Computed values

| Formula | Symmetry | Case | Theory | Remark | Surface energy [J/m²] | measured |
|---|---|---|---|---|---|---|
| (112̄0)-oriented O3-type sodium thiochromite surface | - | 7.1 Å slab | r2SCAN | - | 0.92 | - |
| TiVO4 | Cmmm | (100) surface, 6.5 Å film | MACE-MPA-0 (machine-learned potential) | - | 0.21 | - |
| SrZn2N2 | P2/m | (110) surface, 5.1 Å film | PBEsol | - | 0.19 | - |
| (100)-oriented NbVO₅ surface | Pmn2₁ | 7.4 Å slab | LAK | doubtful: it includes the strain energy of another functional's geometry | 0.57 | - |
| RuCo3Ni2 | Pmmm | (110) surface, 8.1 Å film | r2SCAN | doubtful: it includes the strain energy of another functional's geometry | 2.16 | - |
| (110)-oriented titanium surface | Fm3̄m | 8.6 Å slab | PBEsol | - | 2.06 | Ti (P63/mmc): mean surface energy 1.7 J/m² |
| zinc-blende HfC | F-43m | (110) surface, 5.4 Å film | PBE | - | 1.99 | HfC (phase not stated): mean surface energy 2.13 J/m² (1723 K, multiphase equilibrium) |
| (100)-oriented TiPdSi₂ surface | Pmn2₁ | 3.9 Å slab | PBE | doubtful: it includes the strain energy of another functional's geometry | 1.27 | - |
| (100)-oriented CoNiCu surface | Imm2 | 3.7 Å slab | optB88-vdW | doubtful: it includes the strain energy of another functional's geometry | 2.62 | - |
| (100)-oriented ZrTiCoSi₂ surface | I4̄m2 | 5.6 Å slab | PET-OMat-S (machine-learned potential) | - | 1.87 | - |
| (110)-oriented InAlN₂ surface | I4̄2d | 4.9 Å slab | LDA | - | 2.16 | - |
| (112̄0)-oriented h-magnesium monoxide surface | - | 8.7 Å slab | LAK | doubtful: it includes the strain energy of another functional's geometry | 1.37 | MgO (Fm-3m): surface energy 1.2 J/m² (single crystal, solid-vapour) |
| (112̄0)-oriented MoRu surface | P6̄m2 | 8.3 Å slab | PBE | - | 2.56 | - |
| (010)-oriented orthorhombic MnCoSi surface | Pnma | 3.6 Å slab | PBEsol | - | 2.51 | - |
| (110)-oriented GeCSi₄ surface | P1̄ | 9.2 Å slab | r2SCAN | - | 2.06 | - |
| RbAuO | I4/mmm | (110) surface, 7.0 Å film | MACE-MPA-0 (machine-learned potential) | - | 0.19 | - |
| (0001)-oriented A-type scandium(III) oxide surface | - | 16.6 Å slab | MACE-MPA-0 (machine-learned potential) | - | 0.52 | - |
| Pb5S4Se | I4/mmm | (100) surface, 8.3 Å film | PET-OMAD-S (machine-learned potential) | - | 0.33 | - |
| (110)-oriented B3 aluminum monophosphide surface | - | 5.8 Å slab | r2SCAN | - | 1.10 | - |
| (101̄0)-oriented hexagonal cadmium(II) telluride surface | - | 12.1 Å slab | r2SCAN+rVV10 | doubtful: it includes the strain energy of another functional's geometry | 0.32 | - |
| Ga2BAs3 | P3m1 | (11-20) surface, 5.8 Å film | r2SCAN | - | 0.66 | - |
| GeSiO4 | Pmn21 | (100) surface, 4.2 Å film | SevenNet-0+D3(BJ) (machine-learned potential) | - | 2.16 | - |
| NbMn2Al | Fm-3m | (110) surface, 8.5 Å film | PBE | - | 2.26 | - |
| (001)-oriented HfTa₂C₃ surface | I4/mmm | 13.5 Å slab | MACE-MPA-0 (machine-learned potential) | - | 2.10 | - |
| (112̄0)-oriented Cd₄S₃Te surface | R3̄m | 9.7 Å slab | r2SCAN | - | 0.60 | - |
| (112̄0)-oriented PdCoO₂ delafossite surface | - | 8.6 Å slab | PBEsol | doubtful: it includes the strain energy of another functional's geometry | 1.75 | - |
| (001)-oriented tantalum monoboride surface | Fm3̄m | 9.2 Å slab | PBE | - | 2.10 | - |
| (001)-oriented zinc tin trioxide surface | C2/m | 18.0 Å slab | PBE | - | 0.58 | - |
| (100)-oriented AlGa₂N₃ surface | Imm2 | 9.5 Å slab | PBE | doubtful: it includes the strain energy of another functional's geometry | 2.04 | - |
| (010)-oriented M'-yttrium orthotantalate surface | - | 11.1 Å slab | SevenNet-l3i5 (machine-learned potential) | - | 0.58 | - |
| (101̄0)-oriented hexagonal cadmium(II) selenide surface | - | 11.2 Å slab | PBE+D3(BJ) | - | 0.41 | - |
| In3Al2P5 | R3m | (11-20) surface, 6.1 Å film | AM05 | doubtful: it includes the strain energy of another functional's geometry | 0.75 | - |